Simulation summary

## amorphous SiO2 with 4.1 OH per nm², band of the Si-O stretch of OH bonded to Si (mixed with the motion of the slab's own bonds; the lower in wavenumber of 2 such; 4 modes per cell) at the reacting site before the step O-H* + SiMe2(NMe2)2 → O-SiMe(NMe2)2* + CH4, 1.5 nm² cell
DFT (PBEsol) results
remark: not checked against measurements; one small patch, and a learned potential made the glass
absolute IR intensity A per cell (E-field perpendicular to the surface): 230 km/mol